First-principles data

Zr2Ni2Zn3 [C2/m] / r2SCAN meta-GGA / Re εr at 633 nm wavelength: -2.7 / Im(ε) at 633 nm: 18
hexagonal Sc3Pt3CuGe2 [P-62m, hexagonal] / r2SCAN meta-GGA / Re εr at 633 nm wavelength: 4.5 / Im(ε) at 633 nm: 13
tetragonal Ba2CuSbO6 [I4/mmm, tetragonal] / r2SCAN meta-GGA / Re εr at 633 nm wavelength: 1.0 / Im(ε) at 633 nm: 6.9
monoclinic Zr6ON5 [C2/m, monoclinic] / r2SCAN meta-GGA / Re εr at 633 nm wavelength: -17 / Im(ε) at 633 nm: 5.6
orthorhombic SrZn2Al [Pnma, orthorhombic] / r2SCAN meta-GGA / Re εr at 633 nm wavelength: -1.9 / Im(ε) at 633 nm: 22
hexagonal DyRhBi [P-62m, hexagonal] / r2SCAN meta-GGA / Re εr at 633 nm wavelength: 7.5 / Im(ε) at 633 nm: 13
monoclinic NiCu3Ga2 [C2/m, monoclinic] / r2SCAN meta-GGA / Re εr at 633 nm wavelength: -6.0 / Im(ε) at 633 nm: 15
hexagonal Y3Mg3Pd2Cu [P-62m, hexagonal] / r2SCAN meta-GGA / Re εr at 633 nm wavelength: -9.9 / Im(ε) at 633 nm: 16
K2Na3Pb [R-3m] / r2SCAN meta-GGA / Re εr at 633 nm wavelength: -7.0 / Im(ε) at 633 nm: 9.3
cubic RhAu7 [Fm-3m, cubic] / r2SCAN meta-GGA / Re εr at 633 nm wavelength: -15 / Im(ε) at 633 nm: 15
tetragonal ordered NiIn0.2Al0.8 [P4/mmm, tetragonal] / r2SCAN meta-GGA / Re εr at 633 nm wavelength: 2.6 / Im(ε) at 633 nm: 7.8
A15 Mo3Ga [Pm-3n, cubic] / r2SCAN meta-GGA / Re εr at 633 nm wavelength: 5.7 / Im(ε) at 633 nm: 32
Ho2OsGe2 [C2/m] / r2SCAN meta-GGA / Re εr at 633 nm wavelength: 6.8 / Im(ε) at 633 nm: 15
tetragonal Pt2TaAl [P4/mmm, tetragonal] / r2SCAN meta-GGA / Re εr at 633 nm wavelength: -4.5 / Im(ε) at 633 nm: 13
MgNiPt2 [Cmmm] / r2SCAN meta-GGA / Re εr at 633 nm wavelength: -7.6 / Im(ε) at 633 nm: 19
orthorhombic LaPtAl [Pnma, orthorhombic] / r2SCAN meta-GGA / Re εr at 633 nm wavelength: -0.83 / Im(ε) at 633 nm: 16
brownmillerite-type Ca2MnAlO5 / r²SCAN+U / Re εr at 633 nm wavelength: 3.5 / Im(ε) at 633 nm: 1.5
rhombohedral Rh3IrB3 [R-3, rhombohedral] / r2SCAN meta-GGA / Re εr at 633 nm wavelength: 0.85 / Im(ε) at 633 nm: 16
BaPd2InSn [P4/nmm] / r2SCAN meta-GGA / Re εr at 633 nm wavelength: -8.8 / Im(ε) at 633 nm: 12
orthorhombic Cu6Zn5Ga [Cmmm, orthorhombic] / r2SCAN meta-GGA / Re εr at 633 nm wavelength: -8.7 / Im(ε) at 633 nm: 4.4
tetragonal Hf4AlP [I422, tetragonal] / r2SCAN meta-GGA / Re εr at 633 nm wavelength: 5.9 / Im(ε) at 633 nm: 18
LaScNi2 [Amm2] / r2SCAN meta-GGA / Re εr at 633 nm wavelength: 2.9 / Im(ε) at 633 nm: 21
tetragonal Sr2PdCu3Sb4 [P-4m2, tetragonal] / r2SCAN meta-GGA / Re εr at 633 nm wavelength: 1.0 / Im(ε) at 633 nm: 5.6
Zn8Si [I4/mmm] / r2SCAN meta-GGA / Re εr at 633 nm wavelength: -32 / Im(ε) at 633 nm: 12